Simulation summary

B3LYP-D4/C-PCM with no outer waters gives [RuF4(OH)(H2O)]²⁻ in aqueous solution (octahedral, doublet) a shortest Ru–F bond length of 2.013 Å, a longest Ru–F bond of 2.045 Å, a Ru–OH bond length of 1.982 Å and a Ru–O(water) bond distance of 2.155 Å.
B3LYP-D4/C-PCM with no outer waters gives [RuF2(OH)3(H2O)]− in water (octahedral, triplet) a shortest Ru–F bond length of 1.962 Å, a longest Ru–F bond of 2.009 Å, a shortest Ru–OH bond length of 1.926 Å, a longest Ru–OH bond of 1.947 Å and a Ru–O(water) bond distance of 2.166 Å.